DFT results

crystal	system	method	remark	fraction of reflected electrons that keep their in-plane wavevector	fraction of electrons reflected into another band
hcp Ru(11-20) dosed at random with N to 7.5 atoms/nm² and then annealed	mean of 2 samples, 80 Å² surface cell	r²SCAN	not checked against measurements	0.45	0.58
C/CoSi₂(111), Si-terminated, CaF2-type substrate, one adsorbed C atom per cell	cut with its top layer 0.77 Å above the next (Co) layer, 147 Å² surface cell	r²SCAN	not checked against measurements	0.71	0.49
Al-terminated CsCl-type NiAl(100) roughened by a compact island of about half a monolayer of its own atoms	131 Å² surface cell	r²SCAN	not checked against measurements	0.19	0.17
hydrogen adsorption system on fcc rhodium (111) with one adsorbed atom per cell	100 Å² surface cell	r²SCAN	not checked against measurements	0.94	0.31
Si-terminated MnP-type NiSi(001) with 15.6 O atoms per nm², deposited at random and annealed	mean of 2 samples, cut with its top layer 0.59 Å above the next (Ni) layer, 103 Å² surface cell	r²SCAN	not checked against measurements; the bare face reconstructs in this cell	0.53	0.38
(110) surface of CuAl₂ (θ) with one Ta atom per periodic cell adsorbed on its terminating Al plane	cut with its top layer 1.35 Å above the next (Al) layer, termination variant 1, 163 Å² surface cell	r²SCAN	not checked against measurements	0.62	0.32
carbon adsorption system on fcc iridium (110) with one adsorbed atom per cell	125 Å² surface cell	r²SCAN	not checked against measurements	0.77	0.30
Ta/Mo(110) (bcc) with one Ta adatom per cell	112 Å² surface cell	r²SCAN	not checked against measurements	0.63	0.25